Calculated properties

BaSr3Cu2Si4O14 (Cm) by hybrid DFT (HSE06) → mean distance from Ba to its 8 nearest neighbours 2.805 Å, mean distance from Sr to its 8 nearest neighbours 2.691 Å